Simulation summary

Formula  Space group  System  Method  Remark  Result
LiScTi2O6  R3, rhombohedral  -  r2SCAN  -  bulk modulus B_0 151 GPa
Mg4Ta3W2Au5  P4/mmm, tetragonal  -  r2SCAN  -  ρ_calc 13.57 g cm⁻³; signed distance to the hull of all other phases (positive above) 42 meV atom⁻¹; cohesive energy (E_coh) 4.92 eV atom⁻¹; N(E_F) 0.44 per eV per atom
PtTe3  Ia-3d, cubic  -  r2SCAN+rVV10  -  bulk modulus B_0 78 GPa
Y7ZrW4N16  P-1, triclinic  (02-1) surface  r2SCAN  -  E_surf 1.40 J/m^2
AcVO4  P2_1/c, monoclinic  -  r2SCAN+U  -  average volume per atom 14.9 Å3/atom
MgHf2CoNi2Sb3  P3m1, trigonal  ion: Mg, by: vacancy, directions: 1  a learned potential (on structures that it relaxed and DFT didn't)  -  Mg vacancy migration barrier along the lowest-energy path (machine-learning potential) 1.92 eV
NaLiC12  P6/mmm, hexagonal  -  r2SCAN  -  theoretical E_gap 0.00 eV
GeSiH3  C2/m, monoclinic  wavelength: 355, thickness: 2000, diameter: 50, bias: 3, gap: HSE06, bands: semilocal  HSE06, with r2SCAN's spin-orbit correction  -  theoretical bandgap of the photodiode absorber 3.21 eV
SrSe2  P6_3/mmc, hexagonal  -  HSE06  -  HSE06 minimum same-k energy spacing from the lowest conduction band to the next near the conduction band minimum (up to 5 eV) 1.06 eV; limited density-of-states mass m_d for electrons with the HSE06 hybrid functional 0.75 m_0
Cu12Al3Si4  I-43d  -  r2SCAN  -  current spin polarization P (majority minus minority) 0.00 %; ω_p,min over all directions 3.35 eV; largest principal value of the plasma frequency tensor 3.35 eV; ρλ product 19.0 10⁻¹⁶ Ω m²; ρλ figure of merit along the optimum axis 19.0 10⁻¹⁶ Ω m²; resistivity scaling figure of merit ρ_0 × λ (worst axis) 19.0 10⁻¹⁶ Ω m²
Mg2InPS2  Imm2, orthorhombic  temperature: 300  Boltzmann equation in PET-MAD, on a structure that the potential relaxed and DFT didn't  -  average κ_L at 300 K (MLIP, BTE) 15.58 W/mK; highest principal lattice thermal conductivity at 300 K from the Peierls–Boltzmann equation with a machine-learned force field 20.99 W/mK; smallest eigenvalue of κ_lat (ML potential, phonon BTE, T = 300 K) 12.86 W/mK; lattice thermal conductivity anisotropy ratio κ_max/κ_min at 300 K (BTE, machine-learned potential) 1.63; directionally averaged lattice thermal conductivity κ_L of the isotopically pure crystal at 300 K from the phonon BTE with an ML potential 15.83 W/mK; MLIP-predicted mean relative line width of the phonon modes at 300 K from the Peierls-Boltzmann equation 0.70 %
SmAcBe2O5  C2, monoclinic  -  r2SCAN  without LO-TO splitting  top zone-centre optical mode 866 1/cm